Simulation summary

Crystal & Symmetry & Method & Result & observed \\
\hline
TbNiSi2 & Cmcm & PBE & ΔH_f -0.84 eV per atom & - \\
kutnahorite (CaMn(CO3)2) & - & r2SCAN+U & theoretical density 3.18 g/cm3; formation energy ΔE_cp relative to the most competing phases -1 meV atom⁻¹ & density = 3.12 g/cm³ (kutnohorite) \\